DFT results

In experiments on ZnTe (cubic, F-43m), the electron affinity is 3.53 eV (298 K). According to PBE0@PBE, the (10-10) surface of wurtzite ZnTe (P63mc) (3.7 Å film) has an EA of 2.5 eV. At the r2SCAN meta-GGA level, the tetragonal B2Te5 (100) surface (I4/m, tetragonal) (11.5 Å film) shows an EA of 4.5 eV.